Calculated properties

triclinic C<sub>20</sub>H<sub>14</sub>N<sub>4</sub> (space group P-1, #2) was studied in G0W0+BSE, where its E<sub>b</sub> (lowest direct exciton) equals 0.863 eV, its optical gap (lowest bright exciton) equals 3.127 eV and its refractive index n at 589 nm with electron-hole interaction equals 1.910.